{"compound": "Au2SnSb2", "space_group": "R-3m", "system": "(11-20) surface, 8.2 Å film", "method": "r2SCAN meta-GGA", "surface energy per unit area [J/m^2]": 0.54}
{"compound": "Ti2NbB4", "space_group": "Immm", "system": "(100) surface, 7.6 Å film", "method": "DFT-LDA", "remark": "doubtful: it includes the strain energy of another functional's geometry", "surface energy per unit area [J/m^2]": 3.99}
{"compound": "LiAuP2(010) slab", "space_group": "No. 12", "system": "film 4.8 angstroms in thickness", "method": "DFT-LDA", "remark": "doubtful: it includes the strain energy of another functional's geometry", "surface energy per unit area [J/m^2]": 0.61}
{"compound": "Zr2NbRh(110) slab", "space_group": "No. 123", "system": "film 7.0 angstroms in thickness", "method": "PET-OMAD-S (machine-learned potential)", "surface energy per unit area [J/m^2]": 1.75}